Relaxed structures from a DFT study of interstitial O near the interface of amorphous Al2O3 on amorphous InGaZnO4

They can include metastable forms and reference structures, such as a clean host or a free molecule. Learned potentials proposed many of the starting structures, and made any amorphous part.

A periodic cell (Al52Ga20In20O159Zn20, charge -1, net moment 1 μB), relaxed in r2SCAN:
271
Lattice="11 0 0 0 11 0 0 0 25.6374" pbc="T T T"
O 7.599 9.495 0.207
Ga 8.373 3.77 0.253
O 0.285 9.908 0.251
In 2.637 3.945 0.425
Zn 3.552 0.533 0.613
O 5.728 7.252 0.63
Zn 6.856 0.21 0.653
In 3.605 7.533 1.04
Ga 5.735 5.344 1.05
O 8.966 5.352 1.127
In 10.962 6.134 1.148
O 1.419 7.705 1.108
In 9.413 9.08 1.062
O 5.848 3.235 1.173
O 3.875 5.402 1.24
O 3.079 2.207 1.597
O 9.106 2.683 1.592
Zn 0.018 2.891 1.605
O 3.357 9.825 1.573
O 0.409 0.964 1.729
Zn 1.482 9.637 1.836
O 0.935 4.475 2.181
O 5.822 0.284 2.349
O 8.823 10.573 2.503
Ga 5.835 2.119 2.563
O 9.665 7.55 2.55
O 6.395 5.572 2.857
Zn 8.466 5.816 2.973
Ga 10.394 0.302 3.096
O 4.303 7.702 3.071
Ga 2.852 2.027 3.399
Zn 8.871 2.88 3.482
O 0.434 9.728 3.507
In 4.292 9.884 3.463
O 1.072 6.725 3.715
O 7.186 2.074 3.821
O 4.607 2.673 3.871
Zn 5.004 4.683 3.961
Ga 1.351 4.875 3.961
Ga 10.755 7.988 3.982
O 2.913 0.359 4.117
In 7.401 10.913 4.14
O 9.352 4.538 4.28
Zn 2.891 7.125 4.265
In 6.032 7.319 4.291
O 1.66 3.004 4.365
O 6.042 9.382 4.445
O 10.123 1.463 4.5
O 3.221 5.188 4.55
O 7.923 6.882 5.015
Zn 1.633 10.203 5.044
O 2.979 8.838 5.132
Ga 5.701 2.407 5.503
O 6.169 4.213 5.529
O 8.766 10.064 5.52
Zn 0.112 2.962 5.652
O 10.648 8.114 5.784
O 6.573 0.878 5.941
O 0.854 4.905 5.886
In 8.268 4.971 5.98
O 5.059 6.825 6.129
In 2.79 4.023 6.36
In 9.774 0.552 6.514
O 4.131 2.308 6.587
In 8.66 8.225 6.607
Zn 0.282 6.522 6.741
O 0.831 10.736 6.738
In 3.874 8.29 6.947
O 9.705 2.639 7.035
Zn 2.717 0.925 7.125
O 1.474 2.521 7.178
O 4.131 10.393 7.325
Zn 5.635 5.391 7.383
O 9.399 6.287 7.401
O 1.733 7.674 7.621
In 6.346 10.817 7.68
O 7.411 4.432 7.811
O 7.031 8.801 7.811
Ga 0.799 9.284 7.913
O 3.982 4.497 8.014
O 8.421 0.417 8.163
In 8.067 2.554 8.54
Ga 4.392 2.712 8.564
O 6.056 1.877 8.665
O 10.107 9.042 8.655
In 0.223 3.043 8.808
Zn 8.53 5.513 9.049
O 3.309 1.165 9.128
O 4.186 8.317 9.056
Ga 3.863 10.21 9.236
O 5.915 6.106 9.274
O 1.942 9.755 9.359
O 10.93 1.094 9.516
Zn 2.244 7.58 9.587
O 9.421 3.802 9.667
In 6.299 8.141 9.676
O 5.691 10.383 9.808
O 1.66 3.907 10.014
In 9.337 10.923 10.021
Zn 1.626 0.507 10.126
Ga 9.976 7.909 10.184
O 8.31 7.064 10.252
O 4.505 3.42 10.387
Ga 4.69 5.283 10.357
O 0.476 6.921 10.397
Zn 6.088 1.246 10.578
O 8.042 1.502 10.604
O 3.204 6.406 10.767
Ga 2.844 3.01 11.197
O 9.742 9.376 11.348
In 1.165 5.319 11.625
O 2.131 1.408 11.701
In 9.169 2.816 11.778
O 3.396 9.36 11.823
O 5.439 5.925 12.025
Zn 7.537 6.28 12.014
Ga 4.231 7.508 11.978
O 5.902 8.491 11.985
O 5.197 1.21 12.258
O 10.942 3.652 12.284
O 8.101 4.517 12.407
O 2.813 4.242 12.537
Zn 5.001 10.317 12.459
O 10.068 1.033 12.814
Ga 0.89 1.259 13.05
O 8.309 7.759 13.244
Ga 9.786 8.982 13.176
Ga 2.277 9.098 13.303
Zn 4.332 4.892 13.432
O 0.528 8.281 13.43
O 3.241 7.332 13.49
O 0.528 5.623 13.648
Ga 5.901 2.017 13.72
O 7.755 2.164 13.783
Ga 6.702 8.454 13.803
O 1.537 10.743 13.877
O 5.85 3.834 14.024
Al 0.053 3.988 14.088
Al 7.736 4.037 14.068
O 6.293 10.216 14.11
O 0.995 2.508 14.338
Al 0.625 6.991 14.668
O 9.474 9.925 14.706
In 9.237 1.048 14.894
O 9.421 3.779 14.851
O 7.469 5.563 15.032
O 3.131 9.227 15.069
O 5.723 7.566 15.19
O 4.111 5.683 15.338
Al 3.645 7.499 15.313
O 5.29 1.435 15.401
Al 1.963 10.435 15.608
O 1.975 6.776 15.733
O 10.214 7.237 15.672
O 3.059 3.397 15.829
Al 5.817 5.651 15.801
Al 6.211 10.946 15.753
Al 8.644 6.478 16.047
Al 1.4 2.516 16.082
O 0.664 4.272 16.065
Al 2.438 5.046 16.083
Al 9.835 8.969 16.209
O 2.234 0.983 16.303
O 0.527 9.637 16.347
O 7.8 0.369 16.372
Al 4.567 2.748 16.43
O 8.161 8.213 16.364
O 10.55 1.88 16.487
Al 9.775 3.555 16.683
O 5.504 9.673 16.721
O 5.724 4.079 16.774
Al 6.485 8.172 16.91
O 8.057 2.815 17.228
O 8.916 5.142 17.203
O 3.959 7.643 17.299
O 6.62 6.352 17.353
Al 7.257 4.322 17.626
O 2.77 10.149 17.697
O 4.223 1.95 17.945
O 2.509 5.199 17.858
Al 4.227 9.292 17.854
Al 7.788 1.244 18.048
Al 1.047 9.559 18.046
Al 2.612 1.026 18.136
O 1.529 2.568 18.056
Al 2.749 6.853 18.352
O 10.169 9.04 18.409
O 6.247 0.378 18.544
O 10.301 3.493 18.502
Al 10.868 1.761 18.587
Al 1.148 4.28 18.646
O 1.377 7.92 18.552
O 9.377 0.701 18.659
O 6.683 8.463 18.694
O 0.883 0.18 18.797
O 0.104 5.712 18.906
Al 7.19 6.77 19.13
Al 9.431 5.014 19.237
Al 10.691 7.403 19.229
O 7.432 4.771 19.334
O 8.932 6.829 19.319
Al 5.022 1.456 19.472
Al 9.482 10.222 19.578
O 4.528 9.314 19.654
Al 6.345 9.952 19.775
O 3.319 0.815 19.903
O 7.719 1.974 19.865
O 3.453 6.717 19.976
O 0.438 1.903 20.415
O 5.726 2.911 20.387
O 1.884 4.228 20.351
O 5.939 6.412 20.354
O 7.996 10.074 20.427
Al 0.946 0.191 20.678
Al 6.115 4.674 20.78
Al 4.837 7.762 20.753
O 1.999 9.723 20.809
O 5.645 0.365 20.911
O 9.741 4.691 20.965
O 0.096 7.483 20.954
O 10.424 10.337 21.027
Al 3.69 10.375 20.965
Al 2.938 5.457 21.098
Al 6.796 1.783 21.475
Al 1.271 2.984 21.468
O 6.191 8.784 21.471
O 4.376 4.605 21.719
Al 1.632 8.157 21.748
Al 0.035 5.789 21.779
O 3.598 8.326 21.978
O 1.804 6.3 22.149
Al 7.631 9.568 22.086
O 7.155 4.846 22.304
O 8.3 2.393 22.375
O 0.971 0.448 22.497
O 2.682 2.424 22.468
Al 8.874 4.189 22.466
O 0.446 3.981 22.633
O 3.838 10.928 22.726
Al 4.204 3.236 22.832
Al 10.607 10.206 22.828
O 9.092 9.04 22.939
O 5.638 2.16 23.011
O 9.805 6.007 23.041
O 7.228 0.073 23.055
Al 2.437 0.83 23.277
O 0.768 8.845 23.262
Al 5.428 0.078 23.562
O 5.068 6.613 23.589
Al 4.186 8.092 23.61
Al 6.563 5.799 23.694
Al 8.454 1.324 23.777
Al 9.296 7.47 23.768
O 9.969 0.443 24.165
O 7.598 7.183 24.189
O 5.425 9.296 24.174
O 9.332 3.789 24.267
Al 0.104 3.944 24.328
O 4.134 3.437 24.597
O 2.864 8.15 24.753
O 2.121 0.522 24.939
Al 5.762 2.663 25.029
Al 1.063 8.412 25.004
O 6.673 4.625 25.078
Al 6.55 8.285 25.126
O 5.209 0.847 25.202
O 7.516 1.943 25.169
O 1.05 5.133 25.212
O 10.282 7.666 25.237
O 0.563 2.557 25.313
Al 0.41 0.734 25.478

A periodic cell (Al52Ga20In20O159Zn20), relaxed in r2SCAN:
271
Lattice="11 0 0 0 11 0 0 0 25.6374" pbc="T T T"
O 7.585 9.496 0.232
Ga 8.289 3.747 0.345
O 0.271 9.925 0.253
In 2.569 3.961 0.528
Zn 6.933 0.25 0.7
Zn 3.539 0.538 0.697
O 5.723 7.214 0.707
Ga 5.699 5.319 1.106
O 8.986 5.318 1.108
In 3.583 7.527 1.097
O 1.39 7.724 1.137
In 9.412 9.089 1.084
O 5.866 3.217 1.202
In 10.957 6.143 1.169
O 3.845 5.402 1.332
O 9.069 2.65 1.635
O 3.351 9.805 1.605
O 3.082 2.201 1.65
Zn 10.975 2.887 1.657
O 0.402 0.966 1.761
Zn 1.473 9.645 1.849
O 0.936 4.463 2.179
O 5.824 0.275 2.358
O 9.664 7.527 2.545
O 8.817 10.57 2.532
Ga 5.82 2.098 2.597
O 6.411 5.55 2.887
Zn 8.465 5.797 2.968
Ga 10.392 0.294 3.135
O 4.327 7.701 3.107
Ga 2.866 2.014 3.448
Zn 8.869 2.842 3.549
O 0.424 9.713 3.508
In 4.312 9.878 3.493
O 1.092 6.703 3.702
O 7.17 2.057 3.86
O 4.615 2.671 3.906
Zn 5.009 4.685 4.001
Ga 1.35 4.858 3.975
Ga 10.767 7.956 3.976
O 2.933 0.348 4.162
In 7.439 10.912 4.222
O 9.358 4.534 4.262
Zn 2.909 7.108 4.298
In 6.073 7.328 4.307
O 1.637 2.988 4.352
O 10.102 1.438 4.543
O 6.064 9.395 4.479
O 3.218 5.17 4.572
O 7.962 6.902 5.027
Zn 1.63 10.168 5.033
O 2.998 8.828 5.144
Ga 5.746 2.401 5.523
O 6.192 4.213 5.544
O 8.802 10.072 5.604
Zn 0.126 2.897 5.655
O 10.699 8.098 5.771
O 0.848 4.873 5.89
O 6.656 0.906 6.021
In 8.291 4.986 5.97
O 5.077 6.801 6.117
In 2.793 4.028 6.378
O 4.148 2.312 6.575
In 9.809 0.506 6.672
Zn 0.316 6.504 6.737
In 8.727 8.226 6.664
O 0.882 10.727 6.737
In 3.934 8.286 6.947
Zn 2.758 0.894 7.077
O 9.728 2.607 7.064
O 1.503 2.501 7.164
O 4.194 10.382 7.33
Zn 5.657 5.371 7.369
O 9.433 6.252 7.384
O 1.806 7.627 7.588
In 6.404 10.817 7.745
O 7.433 4.422 7.803
O 7.026 8.789 7.807
Ga 0.846 9.227 7.848
O 3.996 4.496 8.033
O 8.458 0.393 8.34
In 8.072 2.551 8.53
Ga 4.391 2.695 8.531
O 10.14 8.915 8.479
O 6.058 1.878 8.647
In 0.251 3.055 8.775
Zn 8.535 5.52 9.021
O 3.318 1.154 9.092
O 4.213 8.306 9.067
Ga 3.88 10.199 9.23
O 5.93 6.088 9.263
O 1.957 9.727 9.32
O 10.935 1.091 9.444
O 9.46 3.836 9.637
Zn 2.255 7.58 9.565
In 6.315 8.129 9.66
O 5.67 10.408 9.887
Zn 1.631 0.504 10.027
O 1.7 3.894 9.985
Ga 9.986 7.918 10.057
O 8.317 7.076 10.204
In 9.359 0.146 10.347
Ga 4.681 5.256 10.304
O 4.535 3.383 10.376
O 0.48 6.927 10.359
Zn 6.017 1.365 10.572
O 7.962 1.681 10.646
O 3.189 6.373 10.748
Ga 2.866 2.983 11.174
O 9.753 9.347 11.267
O 2.172 1.36 11.633
In 1.222 5.332 11.57
In 9.18 3.003 11.687
O 3.411 9.329 11.797
Zn 7.492 6.323 11.937
O 5.918 8.43 11.947
O 5.417 5.889 11.993
Ga 4.227 7.476 11.952
O 0.002 3.65 12.236
O 5.193 1.219 12.28
Zn 5.051 10.305 12.309
O 8.105 4.608 12.406
O 10.093 1.01 12.524
O 2.825 4.19 12.535
Ga 0.913 1.229 12.94
Ga 9.807 8.889 13.065
O 8.306 7.732 13.214
Ga 2.3 9.095 13.279
Zn 4.351 4.858 13.403
O 0.557 8.254 13.379
O 3.263 7.331 13.488
O 0.606 5.607 13.601
Ga 5.943 2.025 13.712
O 7.806 2.198 13.724
Ga 6.688 8.409 13.768
O 1.499 10.725 13.843
O 5.884 3.837 14.036
Al 0.105 3.983 14.029
Al 7.767 4.068 14.05
O 6.27 10.167 14.037
O 0.927 2.422 14.294
O 9.51 9.947 14.527
Al 0.66 6.97 14.619
In 9.335 1.082 14.698
O 9.469 3.832 14.777
O 7.476 5.555 15.051
O 3.075 9.208 15.085
O 5.726 7.55 15.191
O 4.11 5.655 15.329
Al 3.638 7.481 15.308
O 5.339 1.416 15.396
O 10.204 7.252 15.56
Al 1.899 10.421 15.583
O 1.971 6.747 15.73
Al 6.214 10.888 15.653
O 3.069 3.348 15.825
Al 5.815 5.613 15.794
Al 1.394 2.475 16.048
O 0.684 4.239 15.998
Al 8.66 6.488 16.025
Al 9.81 8.987 16.007
O 7.866 0.341 16.133
Al 2.456 5.012 16.065
O 2.222 0.949 16.296
O 8.171 8.239 16.334
O 10.535 1.869 16.417
Al 4.584 2.7 16.438
O 0.443 9.666 16.361
Al 9.847 3.596 16.605
O 5.512 9.674 16.72
O 5.731 4.043 16.79
Al 6.49 8.152 16.908
O 8.16 2.87 17.057
O 8.973 5.179 17.19
O 6.637 6.33 17.344
O 3.944 7.636 17.28
Al 7.298 4.314 17.585
Al 8.004 1.229 17.661
O 2.731 10.14 17.742
O 2.497 5.186 17.84
Al 4.194 9.284 17.832
O 4.243 1.85 17.949
O 1.529 2.568 18.04
Al 2.584 1.005 18.142
Al 0.968 9.574 18.076
Al 2.705 6.856 18.317
O 6.594 0.073 18.397
O 10.327 3.518 18.469
O 1.343 7.929 18.539
Al 10.892 1.799 18.646
O 10.177 9.101 18.58
O 9.352 0.817 18.713
Al 1.16 4.286 18.67
O 6.686 8.418 18.7
O 0.871 0.208 18.821
O 6.694 1.494 18.881
O 0.132 5.736 18.964
Al 7.181 6.721 19.13
Al 9.454 5.035 19.205
O 7.448 4.703 19.316
O 8.921 6.816 19.321
Al 10.669 7.442 19.282
Al 4.96 1.676 19.581
O 4.517 9.313 19.639
Al 9.455 10.32 19.651
Al 6.359 9.846 19.831
O 3.422 6.722 19.939
O 3.226 0.938 19.964
O 0.432 1.935 20.443
O 1.908 4.211 20.356
O 5.924 6.385 20.355
O 7.974 10.148 20.513
O 5.776 2.909 20.635
Al 0.983 0.218 20.71
Al 4.793 7.743 20.739
O 5.545 0.369 20.762
Al 6.09 4.673 20.87
O 9.732 4.707 20.948
O 2.049 9.748 20.855
Al 3.733 10.478 20.929
O 0.054 7.513 21.015
Al 2.904 5.491 21.089
O 10.428 10.418 21.081
Al 1.294 2.99 21.499
O 6.172 8.775 21.455
Al 6.555 1.674 21.835
O 4.329 4.681 21.758
Al 0.005 5.803 21.801
Al 1.624 8.181 21.784
O 3.589 8.204 22.025
Al 7.575 9.614 22.146
O 1.76 6.295 22.154
O 8.223 2.36 22.261
O 7.165 4.886 22.343
Al 8.846 4.211 22.407
O 1.008 0.494 22.525
O 2.694 2.477 22.535
O 0.414 3.976 22.639
O 3.874 10.938 22.741
Al 10.598 10.272 22.866
O 6.929 0.105 22.966
Al 4.135 3.4 22.965
O 9.046 9.097 23
O 9.755 5.954 23.093
O 5.586 2.39 23.18
Al 2.475 0.861 23.311
O 0.75 8.883 23.285
O 5.037 6.469 23.701
Al 4.138 7.922 23.657
Al 6.584 5.779 23.767
Al 9.277 7.484 23.777
Al 5.331 10.841 23.762
Al 8.707 1.755 23.881
O 9.995 0.551 24.18
O 9.303 3.553 24.215
O 7.585 7.188 24.223
Al 0.097 3.937 24.338
O 5.359 9.138 24.265
O 4.059 3.49 24.733
O 2.822 8.076 24.782
O 2.145 0.535 24.971
Al 1.038 8.413 25.024
Al 5.702 2.637 25.059
O 6.703 4.624 25.142
O 7.499 1.948 25.191
O 0.997 5.152 25.216
O 10.268 7.674 25.24
Al 6.554 8.238 25.226
O 5.186 0.806 25.255
O 0.567 2.578 25.359
Al 0.439 0.751 25.518

A periodic cell (Al52Ga20In20O159Zn20), relaxed in r2SCAN:
271
Lattice="11 0 0 0 11 0 0 0 25.6374" pbc="T T T"
O 7.615 9.52 0.266
O 0.331 9.938 0.282
Ga 8.333 3.801 0.389
In 2.61 3.954 0.517
Zn 6.954 0.283 0.678
Zn 3.603 0.535 0.704
O 5.742 7.191 0.673
Ga 5.72 5.303 1.142
In 3.614 7.519 1.091
O 1.434 7.731 1.143
In 9.456 9.115 1.104
O 5.868 3.216 1.203
O 9.025 5.359 1.161
In 0 6.159 1.182
O 3.867 5.397 1.34
O 3.119 2.201 1.638
O 9.107 2.668 1.638
O 3.4 9.785 1.575
Zn 0.009 2.902 1.671
O 0.448 0.99 1.784
Zn 1.53 9.641 1.871
O 0.974 4.473 2.175
O 5.801 0.284 2.294
Ga 5.842 2.091 2.596
O 9.71 7.554 2.56
O 8.877 10.581 2.561
O 6.439 5.54 2.906
Zn 8.513 5.828 3.025
O 4.375 7.697 3.095
Ga 10.453 0.304 3.164
Ga 2.893 2.01 3.435
O 0.48 9.72 3.521
In 4.38 9.877 3.46
Zn 8.888 2.83 3.555
O 1.134 6.707 3.693
O 7.201 2.021 3.842
O 4.639 2.664 3.907
Zn 5.044 4.675 4.029
Ga 1.386 4.859 3.968
Ga 10.819 7.967 3.985
O 2.976 0.329 4.109
O 1.668 2.982 4.348
O 9.386 4.51 4.285
Zn 2.955 7.105 4.285
In 6.107 7.322 4.313
In 7.521 10.912 4.26
O 6.144 9.387 4.423
O 10.128 1.442 4.562
O 3.247 5.167 4.571
O 8 6.873 5.019
Zn 1.707 10.165 5.032
O 3.061 8.818 5.138
Ga 5.724 2.369 5.538
Zn 0.113 2.909 5.638
O 6.211 4.171 5.565
O 8.861 10.091 5.664
O 10.729 8.083 5.776
O 0.858 4.866 5.867
O 6.622 0.865 6.001
In 8.312 4.953 5.99
O 5.11 6.781 6.114
In 2.791 4.002 6.358
O 4.119 2.28 6.566
Zn 0.331 6.483 6.736
In 8.757 8.216 6.67
O 0.943 10.703 6.73
In 9.879 0.506 6.769
In 3.952 8.253 6.955
Zn 2.738 0.872 7.098
O 9.706 2.626 7.066
O 1.484 2.502 7.159
O 4.192 10.349 7.343
Zn 5.659 5.346 7.377
O 9.455 6.229 7.389
O 1.828 7.595 7.584
In 6.394 10.789 7.736
O 7.439 4.424 7.823
O 7.03 8.759 7.793
Ga 0.871 9.198 7.839
O 3.984 4.474 8.016
O 8.427 0.384 8.345
O 10.157 8.881 8.448
In 8.051 2.547 8.535
Ga 4.36 2.68 8.531
O 6.029 1.873 8.608
In 0.238 3.048 8.769
Zn 8.56 5.501 9.031
O 3.304 1.134 9.091
O 4.21 8.269 9.075
Ga 3.865 10.159 9.241
O 10.931 1.016 9.26
O 5.918 6.068 9.263
O 1.948 9.703 9.329
Zn 2.244 7.523 9.563
O 9.468 3.821 9.67
In 6.322 8.105 9.653
O 5.666 10.381 9.868
Zn 1.606 0.506 10.001
O 1.648 3.885 10.028
Ga 9.986 7.895 10.034
O 8.314 7.052 10.2
In 9.364 0.166 10.331
Ga 4.679 5.244 10.314
O 4.499 3.379 10.38
O 0.465 6.881 10.351
Zn 5.999 1.329 10.52
O 7.916 1.708 10.606
O 3.178 6.336 10.756
Ga 2.848 2.999 11.202
O 9.732 9.326 11.209
O 2.126 1.377 11.616
In 1.149 5.289 11.615
In 9.136 2.981 11.71
O 3.398 9.319 11.76
Ga 4.219 7.461 11.931
O 5.902 8.414 11.93
O 5.419 5.867 12.001
Zn 7.505 6.326 11.956
O 5.165 1.198 12.217
O 10.053 0.941 12.279
O 10.998 3.519 12.335
Zn 5.04 10.285 12.28
O 8.149 4.63 12.473
O 2.778 4.181 12.597
Ga 0.8 1.246 12.857
Ga 9.782 8.925 13.009
O 8.287 7.768 13.194
Ga 2.264 9.091 13.227
Zn 4.351 4.867 13.423
O 0.52 8.256 13.352
O 3.244 7.324 13.454
Ga 5.978 1.991 13.613
O 0.345 5.604 13.553
O 7.841 2.177 13.68
Ga 6.663 8.413 13.761
O 1.445 10.732 13.753
O 5.87 3.782 14.016
O 6.266 10.186 14.002
Al 10.951 3.966 14.126
Al 7.702 4.094 14.093
O 0.438 2.177 14.4
O 9.482 10.016 14.462
Al 0.577 6.952 14.578
In 9.367 1.14 14.764
O 9.314 3.781 14.946
O 3.007 9.219 15.037
O 7.408 5.591 15.08
O 5.671 7.635 15.182
O 5.328 1.421 15.284
O 4.124 5.663 15.339
Al 3.614 7.495 15.268
O 10.141 7.267 15.53
Al 1.803 10.421 15.499
O 1.939 6.723 15.628
Al 6.186 10.912 15.608
O 2.984 3.313 15.69
O 0.701 4.241 15.841
Al 5.81 5.653 15.925
Al 9.752 8.996 15.906
Al 2.428 5.001 15.996
Al 1.254 2.49 16.064
Al 8.609 6.482 16.089
O 7.832 0.337 16.166
O 2.046 0.947 16.243
Al 4.498 2.676 16.275
O 8.138 8.285 16.307
O 0.359 9.68 16.324
O 10.382 1.93 16.641
O 5.472 9.766 16.735
Al 9.572 3.591 16.787
O 5.579 4.039 16.833
Al 6.462 8.25 16.895
O 3.887 7.678 17.242
O 9.052 5.249 17.251
O 7.936 2.804 17.428
O 6.543 6.484 17.368
O 4.188 1.716 17.712
O 2.66 10.151 17.676
Al 7.896 1.072 17.764
O 2.437 5.197 17.782
Al 4.132 9.324 17.796
O 1.499 2.601 18.005
Al 0.917 9.594 18.033
Al 2.505 0.998 18.058
Al 6.762 3.883 18.111
Al 2.683 6.863 18.283
O 10.299 3.569 18.54
O 1.335 7.953 18.507
O 6.454 0.436 18.571
Al 10.824 1.819 18.616
O 10.195 9.144 18.634
Al 1.141 4.297 18.697
O 6.731 8.561 18.688
O 0.827 0.23 18.802
O 9.272 0.824 18.817
O 0.173 5.772 19.079
Al 7.201 6.837 19.086
Al 4.993 1.343 19.25
Al 9.431 5.134 19.163
O 8.946 6.922 19.31
Al 10.692 7.495 19.298
O 5.713 3.012 19.43
O 7.425 4.922 19.354
O 4.522 9.413 19.61
Al 9.471 10.323 19.711
O 3.281 0.884 19.818
Al 6.382 9.98 19.788
O 3.477 6.739 19.882
O 1.957 4.185 20.345
O 0.451 1.951 20.418
O 5.998 6.56 20.417
O 7.974 10.196 20.543
Al 0.962 0.239 20.702
O 6.5 3.057 20.677
Al 4.797 7.843 20.717
O 5.571 0.564 20.818
O 9.7 4.789 20.932
O 2.052 9.786 20.861
Al 3.718 10.524 20.928
Al 6.248 4.893 20.968
Al 2.977 5.477 21.015
O 0.074 7.591 21.035
O 10.431 10.447 21.134
Al 1.298 2.994 21.497
O 6.107 8.925 21.465
O 4.452 4.614 21.618
Al 0.012 5.86 21.724
Al 1.649 8.207 21.793
Al 6.677 1.622 21.915
O 3.584 8.208 22.02
O 1.796 6.266 22.072
Al 7.578 9.626 22.16
O 8.333 2.357 22.355
Al 8.965 4.233 22.447
O 7.286 4.959 22.431
O 1.033 0.548 22.522
O 2.726 2.523 22.531
O 0.333 3.922 22.624
O 3.878 10.956 22.727
Al 4.192 3.43 22.936
Al 10.631 10.303 22.905
O 6.943 0.097 23.003
O 9.061 9.119 23.015
O 5.657 2.459 23.133
O 9.847 5.991 23.105
Al 2.5 0.905 23.318
O 0.787 8.914 23.305
O 5.071 6.429 23.619
Al 4.169 7.887 23.642
Al 5.33 10.809 23.749
Al 6.64 5.808 23.837
Al 9.323 7.507 23.789
Al 8.807 1.808 23.977
O 10.06 0.567 24.243
O 9.356 3.601 24.308
O 7.629 7.223 24.259
O 5.375 9.115 24.272
Al 0.153 3.961 24.352
O 4.11 3.522 24.702
O 2.851 8.034 24.765
O 2.196 0.546 24.974
Al 5.742 2.653 25.044
Al 1.079 8.424 25.038
O 5.202 0.829 25.2
O 7.528 1.958 25.21
O 6.75 4.643 25.188
O 1.056 5.178 25.211
O 10.305 7.702 25.257
Al 6.592 8.267 25.26
O 0.642 2.601 25.372
Al 0.507 0.765 25.555
